First-principles data

Within DD-r2SCAN, the Sn_Si–Si_i center in elemental silicon (M_tot = 0 μ_B at q = +2, M_tot = 1 μ_B at q = +1) (remark: one charge is never the lowest (negative U); such values missed their lab check) is found to have a vertical emission energy if radiative (electron capture at charge +2) of 0.32 eV, a vertical photoionization energy (electron release from charge +1) of 0.81 eV, a vertical emission energy if radiative (hole capture at charge +1) of 0.33 eV and a vertical photoionization energy (hole release from charge +2) of 0.82 eV.

Within HSE06 hybrid DFT, Co_Ge in germanium (lowest-energy structure taken separately for each charge) is found to have a transition level above valence band (-1/-2) of 0.28 eV, a pressure coefficient of the transition level's height above the valence band (-1/-2) of 15 meV/GPa and a pressure coefficient of the transition level's depth below the conduction band (-1/-2) of 36 meV/GPa. In the lab, Ge (Fd-3m) shows a defect level above the valence band of 0.25 eV (for Co, double acceptor, first ionization level).

W_Hf in baddeleyite-type hafnium dioxide (M_tot = 1 μ_B at q = +1, M_tot = 2 μ_B at q = 0) was studied in HSE06 hybrid DFT (remark: such values missed their lab check), where its relaxation energy (charge +1, from the geometry of charge 0) equals 0.96 eV, its Huang Rhys factor (charge +1, from the geometry of charge 0) equals 19, its effective phonon energy (charge +1, along the +1/0 configuration coordinate) equals 44 meV, its relaxation energy (charge 0, from the geometry of charge +1) equals 1.00 eV, its Huang Rhys factor (charge 0, from the geometry of charge +1) equals 20 and its effective phonon energy (charge 0, along the +1/0 configuration coordinate) equals 43 meV.

Within ωB97X-D3(BJ), gaseous VO(OiPr)⁻ (quartet, anion of: isopropoxooxovanadium) is found to have a zero-point energy of 2.718 eV.

A Ga atom (bonded to 4 O at 1.83 to 1.87 Å) in non-crystalline InGaZnO4 formed by cooling at 3 kelvin per picosecond (non-defective cell, melt-quench realization 4) was studied in r2SCAN meta-GGA (remark: such values missed their lab check; a learned potential made the glass), where its quadrupole coupling C_Q of ⁷¹Ga equals 7.9 MHz and its field-gradient asymmetry η equals 0.47.

the gas-phase dissociative electron attachment e⁻ + Fe(CO)4(SMe2) → Fe(CO)4⁻ + Me2S was studied in ωB97M-V//ωB97X-D3(BJ) (remark: not checked against measurements; the double hybrid and the other functionals disagree), where its thermochemical threshold energy at 0 K equals -0.87 eV.

Within scalar-relativistic Hartree-Fock, the Ti–Te pair (neutral atoms, isolated) (for the lowest-energy unrestricted determinant found) (remark: unlike r2SCAN's) is found to have a net number of unpaired spins (1.5 Å apart) of 4.

Within HSE06-D3(BJ)//r2SCAN+rVV10, the reaction O-H* + Mo(NtBu)2(NMe2)2 → O-Mo(NtBu)2(NMe2)* + HNMe2 (first ligand exchange) on hydroxylated α-Al2O3(0001), with 15.3 bridging OH per nm² (1.37 nm² cell) (remark: r2SCAN+rVV10 missed its lab check on barriers) is found to have an activation barrier (from the adsorbed state) of 0.82 eV and a transition-state energy (relative to the separated reactants) of -0.35 eV.